First-principles data

Compound, Space group, System, Method, Remark, Result
"SiH₃CH₃* → SiH₂CH₃* + H*, Ni/Si-terminated NiSi(111), 1.3 iPr-amd nm⁻² precoverage", -, "1.54 nm² cell, iPr-amd: N,N'-diisopropylacetamidinate", r2SCAN+rVV10//rev-vdW-DF2, not checked against measurements; an adsorbed state may be short-lived, reaction energy (each species adsorbed separately) -1.22 eV
amorphous indium gallium oxide with an atomic In:Ga ratio of 1:5, -, "O atom (bonded to 3 Ga; 3.93 Å from the defect) at interstitial H (charge -1; as a hydroxyl; nearest metals Ga at 2.3 Å, Ga at 2.5 Å, Ga at 2.6 Å, Ga at 2.7 Å and Ga at 2.7 Å)", DFT-r2SCAN, "not checked against measurements; a learned potential made the glass; metals trap two of the electrons, and in HSE06 such forms are almost never as stable as charge +1; includes a lasting rearrangement of the glass; without the cell's charged background, about 0.2 eV higher per unit of positive charge; with the core hole its sign may differ", initial-state O 1s binding-energy shift (relative to its element's mean in the defect-free film) 0.36 eV; initial-state O 1s binding-energy shift (relative to the same atom without the defect) -0.36 eV
Al(CH₃)₃(ads) → Al(CH₃)₂(ads) + CH₃(ads) on the Al-terminated (100) surface of RuAl at a CO precoverage of 11.2 nm⁻², -, supercell area of 1.07 nm², harmonic transition-state theory on rev-vdW-DF2, "this method missed its lab check on clean surfaces' barriers; it may split as it lands; the surface itself rearranges; the layer rearranges into a higher form than its reference, and a lower one may exist; the path may rise further; only an estimate, as no saddle converged", log10 of the forward rate constant in s⁻¹ (200 °C) -36.5; log10 of the forward rate constant in s⁻¹ (300 °C) -28.7; log10 of the forward rate constant in s⁻¹ (400 °C) -23.3
amorphous gallium zinc oxide with an atomic Ga:Zn ratio of 1:1, -, "Ga atom (with a share of the trapped electrons; neighbours O at 1.87, 1.90 and 1.93 Å; nearest metal Ga at 2.71 Å; 1.58 Å from the defect) at an O vacancy (charge 0; the missing O was bonded to 2 Ga and 1 Zn; nearest metals Ga at 1.2 Å, Ga at 1.6 Å, Zn at 2.1 Å, Zn at 2.8 Å and Ga at 3.2 Å)", DFT-r2SCAN, such values missed their lab check; a learned potential made the glass, quadrupole coupling C_Q of ⁷¹Ga -12.6 MHz; field-gradient asymmetry η 0.89
"fourth transition state in the aqueous cleavage of the Si-O bond of Si-OH at a corner of the cage Si4O6, whose other corners bear H (a cluster model of SiO2) by water", -, "3 further explicit waters, in pure water, associative path; at this point: Si-O breaks", B3LYP-D4/C-PCM, -, Si-O distance (bond to the leaving group) 2.326 Å; magnitude of the imaginary frequency 110 cm-1
tetragonal Pt₂Si, I4/mmm, "sheared along [100] on (010), cell otherwise free to relax", DFT-r2SCAN, this method missed its lab check; the crystal gives way abruptly, ideal shear strength (first peak of the true stress) 6.64 GPa
dissociation of adsorbed CNH₂ into CNH* and H* on Al-terminated Ni₂Al₃(101̄1), -, -, harmonic transition-state theory on RPBE//rev-vdW-DF2, -, "log10 of the forward rate constant in s⁻¹ (200 °C) -2.8; log10 of the forward rate constant in s⁻¹ (300 °C) 0.0; log10 of the forward rate constant in s⁻¹ (400 °C) 2.0; log10 of the backward rate constant in s⁻¹ (300 °C, per site at unit coverages) -0.9"
non-polar orthorhombic (Pbcn) HfO2 with Ba on 3.12% of the cation sites and W on 3.12% of the cation sites, -, "stress-free, one quasi-random Hf30BaWO64 cell", HSE06 on r2SCAN+rVV10 geometries, not checked against measurements, calculated band gap (counting any defect levels) 4.29 eV
polar orthorhombic HfO₂, Pca2₁, "W_Hf, charge +1, spin 1/2, about C1 symmetry, nucleus: Hf with 7 O at 2.02 to 2.24 Å, 3.39 Å from the atom with the most spin", r2SCAN on HSE06 geometries, the electron may be partly the host's own, net spin on the atom (in its Voronoi cell) 0.007 electrons
GaN, -, "(F_N + Sc_Ga) complex, spin magnetic moments of 0 and 1 μB in charge states +2 and +1, respectively", DD-r2SCAN, "one charge is never the lowest (negative U); one vibration describes it poorly; such barriers missed their lab check, and real ones can be far lower", classical capture barrier from the configuration-coordinate curves (hole capture at charge +1) 0.54 eV
InP, -, "(P_In + Si_In) complex, ground-state configuration in each charge state", DFT-HSE06, the pair may not be bound, transition level above the valence band top at a hydrostatic volume change of -1.5% (+3/+2) 0.304 eV; transition level above the valence band top at a hydrostatic volume change of +1.5% (+3/+2) 0.296 eV; transition level above the valence band top at -2% biaxial strain in the (001) plane in the most favourable orientation (+3/+2) 0.235 eV; transition level above the valence band top at +2% biaxial strain in the (001) plane in the most favourable orientation (+3/+2) 0.130 eV; transition level above the valence band top at -1% strain under uniaxial stress along [110] in the most favourable orientation (+3/+2) 0.231 eV; transition level above the valence band top at +1% strain under uniaxial stress along [110] in the most favourable orientation (+3/+2) 0.212 eV
Si atom adsorbed on the Si-terminated C40-VSi₂(101̄0) surface, -, surface atoms repositioned to the most stable arrangement identified in the cell of the ideal termination, DFT-PBEsol, the same calculation in r2SCAN missed its lab check on pure metals' adatoms; its lowest form is Si vacancy plus 2 × Si adatom; this form of the face wouldn't be stable in equilibrium, migration barrier (along [010]) 0.87 eV; migration barrier counted from the lowest metastable state on its path (along [010]) 0.71 eV; saddle-point energy relative to the unreconstructed defect (along [010]) 0.66 eV
acetylacetonate adsorbates on platinum (111), -, "1.29 nm² cell, acac: acetylacetonate", r2SCAN+rVV10//rev-vdW-DF2, "not checked against measurements; at best metastable in rev-vdW-DF2; a forced packing, past saturation", "mean formation energy per adsorbate (7.0 per nm², against CH4(g), H2O(g) and H2(g)) 6.80 eV"
GaAl7N8, Cm, "interstitial Ar, an ordered alloy", DD-RSH-CAM, the carriers may be the host's own; a lower state may be missing; a charge may not be stable; this method missed its lab check on levels, zero phonon line (electron capture at charge +1) 4.15 eV; relaxation energy (electron capture at charge +1) 1.30 eV; mean phonon energy (electron capture at charge +1) 80 meV; lower bound on the Huang Rhys factor (electron capture at charge +1) 16.2; classical barrier to nonradiative capture (electron capture at charge +1) 1.56 eV; emission peak if radiative (electron capture at charge +1) 2.85 eV
Li-Y co-doped wurtzite ZnO with 4.17% Li and 4.17% Y on the cation sites, -, "stress-free, single Zn₄₄Li₂Y₂O₄₈ special quasirandom structure, lowest-barrier path found without constraints for polarization reversal in 48 formula units", HSE06 on r2SCAN+rVV10 geometries, not checked against measurements, switching barrier 46.3 meV per formula unit
reaction Ir(MeCp)(chd)(g) + 41/3 O2(g) → Ir(s) + 12 CO2(g) + 25/6 H2(g) + 10/3 H2O(g), -, "chd: 1,3-cyclohexadiene", RPBE//rev-vdW-DF2, "this method missed its lab check, putting depositions too far uphill", electronic reaction energy -55.32 eV; reaction free energy with each gas at 1 bar (200 °C) -58.37 eV; reaction free energy with each gas at 1 bar (300 °C) -58.93 eV; reaction free energy with each gas at 1 bar (400 °C) -59.50 eV
amorphous LaAlO3, -, "reaction Al-O + HF → Al-F + H-O of one molecule with one Al-O bond, at one 1.76 Å bond picked for a low transition state, with the attacked Al bonded to 4 O, and the leaving O to 1 Al and 3 La at angles of 84°, 123° and 131° to the bond", r2SCAN+rVV10, this method missed its lab check on reaction energies; a learned potential made the glass; other bonds change too; the search is unsure in glasses with a metal; the molecule falls apart with no barrier; the attacked bond doesn't fully break, "reaction energy (from the free gas and the empty glass, negative if favourable) -2.02 eV"
TaN(001)/a-Al₂O₃/TaN(001) stack with 4.8 extra O atoms per nm², -, "F on O's site (2.1 Å into the amorphous Al2O3 from the electrode's outer plane; nearest its centre are F at 0.0 Å, Al at 1.9 Å and Ta at 2.2 Å) in a stack", PBEsol on r2SCAN geometries, "atoms' shifts narrowly missed their lab check; one small model of the interface; the stack has a lower, rebuilt form", initial-state Al 2p binding-energy shift caused by the defect (one atom 3.1 Å from the defect's centre) 0.13 eV; initial-state N 1s binding-energy shift caused by the defect (one atom 3.2 Å from the defect's centre) 0.02 eV; initial-state O 1s binding-energy shift caused by the defect (one atom 3.2 Å from the defect's centre) 0.00 eV
monoclinic (P21/c) ZrO2 with Ga on 12.5% of the cation sites and compensating vacancies on 3.12% of the O sites, -, "clamped to the polar phase's (111) plane at 0% biaxial strain, in its own lowest orientation, one quasi-random Zr28Ga4O62 cell", r2SCAN+rVV10, the monoclinic phase is strongly distorted, mean Bader charge of Ga 1.99 e; mean Bader charge of Zr 2.68 e; mean Bader charge of O -1.34 e
"reconstructed α-cristobalite SiO₂(101) bearing NH₂, after substitution of 0.6 NH₂/nm² by F", -, "reaction NH2(surface) + 1/2 F2(g) → F(surface) + 1/2 N2(g) + H2(g), 1.63 nm² supercell", r2SCAN+rVV10, "not checked against measurements; the surface is metastable, as it has a lower form", mean reaction energy (from zero up to this coverage) -2.64 eV
"AlN(0001) with three F for every four top Al atoms, after adsorption of 6.0 HF per nm²", -, "removal of one surface atom as NH3(g), 1.00 nm² supercell", rev-vdW-DF2//r2SCAN+rVV10, "not checked against measurements; a rebuilt layer, which a real surface needn't reach; an upper bound; the polar slab has an unscreened field", "removal energy (at the easiest site found, with any ligands taken from the surface) 2.18 eV"
"In-Ga-Zn oxide (amorphous, 2:1:3 metal atomic ratio)", -, "Zn atom (neighbours O at 1.91, 1.96, 2.02 and 2.11 Å; nearest metal Zn at 2.77 Å; 2.35 Å from the defect) at interstitial H (charge +1; as a hydroxyl; nearest metals Zn at 2.2 Å, Zn at 2.4 Å, Zn at 2.4 Å, Zn at 2.5 Å and Zn at 3.2 Å)", HSE06 ΔSCF on r2SCAN geometries, "not checked against measurements; a learned potential made the glass; includes a lasting rearrangement of the glass; without the cell's charged background, about 0.2 eV higher per unit of positive charge", core-level Zn 2p binding-energy shift (relative to its element's mean in the defect-free film) 0.39 eV
Al adatom on Zr(0001), -, -, r2SCAN+rVV10, this method missed its lab check on metal adatoms; the slab's magnetism may be an artefact, adsorption energy from the free atom (negative if bound) -3.715 eV
HfZrO₄, Pc, "(Ta_Hf + V_Zr) complex, polar orthorhombic phase, Hf and Zr in alternate (001) planes, charge -3, atom: O with 1 Ta at 1.83 Å and 1 Hf at 2.09 Å, 1.8 Å from the defect", r2SCAN ΔSCF, such values missed their lab check, core-level O 1s binding-energy shift (relative to the same site in the perfect crystal) -0.39 eV; core-level O 1s binding-energy shift (relative to the mean over O's sites in the perfect crystal) -0.61 eV; initial-state part of the O 1s shift (relative to the same site in the perfect crystal) -0.21 eV; final-state (screening) part of the O 1s shift (relative to the same site in the perfect crystal) -0.18 eV
"bare tetragonal SrTiO3(001), SrO-ended", -, "ordered monolayer of the amine C6H7N (R-NH2 → RNH2*, R = phenyl), 3.3 molecules per nm², 1 per cell", rev-vdW-DF2, this kind of calculation missed its lab check; such tilts were far too large, tilt of the tails from the surface normal 55 degrees
tetragonal NbAs, I4₁md, "unsupported 2.95-nm-thick nanosheet with (001) faces, made, thickness: 20 atomic layers, termination: asymmetric (Nb on top), top-side adsorbate: ordered O at 8.3 atoms/nm², temperature: 300 K, transport axis: in-plane <100> with the lower conductance", PBEsol on rescaled r2SCAN geometries, not checked against measurements, ballistic conductance per width 6.64 G₀/nm; ballistic conductance per cross-sectional area 0.176 ×10¹⁵ S/m²; ratio to the bulk's ballistic conductance per area 3.24; ratio to the bulk's conductivity (at the same constant relaxation time) 2.76; ratio to the clean film's ballistic conductance (along the same crystal direction) 0.747
"Cl on PtSi(011) (b < a < c), Si-terminated and precovered with 10.1 Pt adatoms/nm²", -, supercell area of 1.58 nm², r2SCAN+rVV10//rev-vdW-DF2, the same calculation in rev-vdW-DF2 missed its lab check on clean surfaces; the surface itself rearranges; an adsorbed state may be short-lived, adsorption energy (negative if bound) -3.55 eV; change in adsorption energy from the clean surface (positive if weaker) 0.46 eV
Ti-doped polar orthorhombic ZrO₂ (Pca2₁) with Ti on 12.5% of cation sites, -, "(001)-oriented film at 0% epitaxial strain, biaxial, one Zr₂₈Ti₄O₆₄ special quasirandom structure, uniform switching through the Pbcm phase, oxygen ions passing through the cation planes", DFT-PBEsol, not checked against measurements, "switching barrier 109.0 meV per formula unit; energy of the reversed state relative to the start, with the dopants left in place 0.2 meV per formula unit; spontaneous polarization (half the charge switched along c) 69.8 μC/cm²"
"In-Ga-Zn oxide (amorphous, 4:1:1 metal atomic ratio)", -, "O atom (neighbours Ga at 1.82 Å (which has 4 O), In at 2.08 Å (5 O), In at 2.11 Å (4 O); 2.57 Å from the defect) at an O vacancy (charge 0; the missing O was bonded to 2 In and 1 Ga; nearest metals In at 1.3 Å, In at 1.9 Å, Ga at 2.6 Å, Zn at 3.1 Å and In at 3.9 Å), 1 eV broadening, energies calibrated against the measured ZnO peak", LAK with a full core hole on r2SCAN geometries, such values missed their lab check; a learned potential made the glass, onset of the O K-edge absorption (where the cross-section reaches 0.25 Mb) 531.76 eV; centroid of the O K-edge absorption (over 528 to 548 eV) 538.30 eV; peak energy of the O K-edge absorption (1st of 4 peaks) 532.7 eV; peak energy of the O K-edge absorption (2nd of 4 peaks) 535.1 eV; peak energy of the O K-edge absorption (3rd of 4 peaks) 536.8 eV; peak energy of the O K-edge absorption (4th of 4 peaks) 538.6 eV
cubic Sc2O3, Ia-3, "Mg on Sc's site next to a vacancy of Sc, in its lowest form at each charge", DFT-r2SCAN, not checked against measurements, "relaxation volume (charge -1, Fermi level at the valence band top) 1.7 Å³; relaxation volume (charge -1, Fermi level at the conduction band bottom) 0.3 Å³"
OsSi, Pm-3m, "free-standing 0.97 nm diameter [110] nanowire, 24 atoms per repeat, as Os12Si12, 300 K, current along the wire", PBEsol on rescaled r2SCAN geometries, not checked against measurements, ballistic conductance (Fermi level shifted by -0.2 eV) 6.77 G₀; ballistic conductance (Fermi level shifted by -0.1 eV) 6.50 G₀; ballistic conductance (Fermi level shifted by +0.1 eV) 6.87 G₀; ballistic conductance (Fermi level shifted by +0.2 eV) 6.67 G₀
the reaction Al(CH3)2Cl* → Al(CH3)2* + Cl* on Co(0001), -, -, harmonic transition-state theory on r2SCAN+rVV10//rev-vdW-DF2, "the same calculation in rev-vdW-DF2 missed its lab check on barriers; it probably has a faster way to split; only an estimate, as no saddle converged; a reactant or product has no intact minimum; further bonds break past the saddle", "log10 of the backward rate constant in s⁻¹ (300 °C, per site at unit coverages) -1.4"